Within DFT-PBEsol, PdNiSi4 (space group #166) is found to have a unit-cell edge length a of 3.938 Å and a c lattice constant of 19.40 Å.